First-principles data

an extra Cu atom in amorphous Ta3N5, mean over cells' lowest sites | PBEsol on r²SCAN geometries (remark: not checked against measurements; a learned potential made the glass) | (+1/+2) level relative to the valence band maximum: 0.19 eV
native oxide of Co metal (wurtzite CoO(0001) model, 5.7 bridging OH groups per nm²), reaction Ru(EtCp)2 → C14H17Ru* + H* (by C-H scission; Ru(EtCp)2 = bis(ethylcyclopentadienyl)ruthenium) at a full inhibitor layer of butanethiol (bound by BuSH + OH* → C4H9S* + H2O; 5.7 per nm²), less one molecule per cell,, 1.40 nm² supercell, gas pressure 10 Pa | transition-state theory on HSE06-D3(BJ)//r²SCAN+rVV10 (remark: not checked against measurements; from a constrained structure, not a true saddle; the final products' energy is unknown; with estimated vibrations) | log10(r$_{net}$ / s⁻¹) per site at 150 °C, competing reactions neglected: -34.5 | log10(r$_{net}$ / s⁻¹) per site at 250 °C, competing reactions neglected: -28.1 | log10(r$_{net}$ / s⁻¹) per site at 350 °C, competing reactions neglected: -23.8
isolated slab with 8 metal-atom layers built from bulk P21/c HfO$_{2}$ in the ($\bar{1}$01) orientation, each surface carrying 3 added H$_{2}$O per 35 Å² | r²SCAN+rVV10 (remark: not checked against measurements) | excess energy over the bulk monoclinic (P21/c) polymorph and free H$_{2}$O molecules at 0 K: -69.8 meV per cation
Ge-H bond cleavage in GeH(SiH$_{3}$)(OH)-H (SiGe cluster model) by aqueous HF, explicit solvation by 3 further H2O, 1 mol dm⁻³ etchant, by an associative mechanism | ωB97M-V/SMD//B3LYP-D4 (remark: this method missed its lab check; ωB97M-V's barriers for Ge and SiGe are far above those from measured etch rates) | gas-phase electronic contribution to the activation free energy at 25 °C: 121.1 kJ/mol | implicit solvation contribution to the free energy barrier at 25 °C: -37.5 kJ/mol | zero-point energy contribution to the Gibbs free energy of activation at 25 °C: -4.4 kJ/mol | ΔH$_{therm}$ contribution to ΔG‡(25 °C): -0.1 kJ/mol | ΔG‡ − ΔH‡ at 25 °C (entropic term, −TΔS‡): 49.1 kJ/mol